Calculated properties

At the GGA-PBEsol level, GeSiS4 (I-4) shows a volume per atom of 22.5 Å³ per atom. At the r2SCAN meta-GGA level, rhombohedral In<sub>6</sub>AlP<sub>4</sub>As<sub>3</sub> (#160) (remark: without LO-TO splitting) shows a highest phonon wavenumber at q = 0 (without LO–TO splitting) of 368 1/cm. At the DFT-LDA level, CaSnN2 (I-42d) (remark: doubtful: it includes the strain energy of another functional's geometry) shows an E<sub>form</sub> of -0.90 eV/atom. According to GGA-PBEsol, monoclinic barium strontium lead sulfide (Ba<sub>2</sub>SrPbS<sub>4</sub>) (#10) (remark: doubtful) has an effective mass of electrons of 0.47 m_e. At the GGA-PBEsol level, hexagonal intermetallic TaAl (#194) (remark: without LO-TO splitting) shows a highest phonon wavenumber at q = 0 (without LO–TO splitting) of 337 1/cm. At the PET-MAD-S 1.6 (machine-learned potential) level, tetragonal intermetallic Hf<sub>5</sub>ZrRh<sub>4</sub>Cu<sub>2</sub> (#139) shows an arithmetic mean of the Voigt and Reuss shear moduli of 29.19 GPa, a VRH-averaged elastic modulus E of 81.92 GPa, a max. Γ phonon freq. (computed cell) of 173.5 1/cm, an energy of mixing ΔE<sub>mix</sub> (reference states: Hf<sub>3</sub>Rh<sub>2</sub>Cu and Zr<sub>3</sub>Rh<sub>2</sub>Cu, both in space group P4/mmm) of 4.929 meV atom⁻¹, a Voigt-Reuss-Hill Poisson ratio ν<sub>VRH</sub> of 0.403 and a polycrystalline longitudinal sound velocity of 3.836 km s⁻¹. According to r2SCAN meta-GGA, V5Ag (Cmmm) has a softest optical mode frequency at q = 0 (negative if unstable) of 118.1 1/cm. At the r2SCAN meta-GGA level, monoclinic B<sub>4</sub>N<sub>2</sub>AsP (#6) (pressure: 3 GPa) shows a softest optical mode frequency at q = 0 (negative if unstable) of 173.9 1/cm. At the HISS level, trigonal intermetallic Pt<sub>2</sub>ZnGa<sub>2</sub> (#164) (remark: without LO-TO splitting) shows a highest phonon wavenumber at q = 0 (without LO–TO splitting) of 233 1/cm. According to WC, hexagonal cobalt monoboride (CoB) (#194) (lattice parameters set to IrB values) (remark: doubtful) has an electronic DOS in a window of about ±0.2 eV centered on the Fermi energy of 0.330 states/eV per atom, a mean Fermi speed of 3.468 10⁵ m/s and a max. atomic spin moment m<sub>s</sub> of 0.000 μB. According to DFT-LDA, trigonal mercury selenide (HgSe) (#154) (under uniaxial strain of -2.25% in the [1-100] direction) has a computed band gap of 0.46 eV. Measurements on unstrained HgSe (F-43m) find a band gap of 0.0 eV (zero-gap material). According to r2SCAN meta-GGA, rhombohedral CdGa<sub>4</sub>P<sub>4</sub>Se (#160) has a hole conductivity effective mass (directional harmonic mean) of 0.256 m_e. According to GGA-PBEsol, AgIn3As2Te2 (P-4m2) (remark: without LO-TO splitting) has a highest phonon wavenumber at q = 0 (without LO–TO splitting) of 207 1/cm. According to MS-B86bl, CaAg4P2 (Cmmm) has an electronic DOS in a window of about ±0.2 eV centered on the Fermi energy of 0.250 states/eV per atom. At the GGA-PBEsol level, hexagonal lithium peroxide (LiO) (#187) (pressure: 8 GPa) (remark: doubtful) shows a lattice thermal conductivity (κ<sub>xx</sub> + κ<sub>yy</sub> + κ<sub>zz</sub>)/3 at room temperature of 11.40 W/m·K, a c-axis κ<sub>lat</sub> at room temperature of 13.03 W/m·K and an isotropic average of the lattice thermal conductivity tensor at room temperature in the absence of isotopic disorder of 11.50 W/m·K. According to HISS+SOC, trigonal copper thorium antimonide (Cu<sub>2</sub>ThSb<sub>2</sub>) (#164) (remark: without LO-TO splitting) has a highest phonon wavenumber at q = 0 (without LO–TO splitting) of 194 1/cm.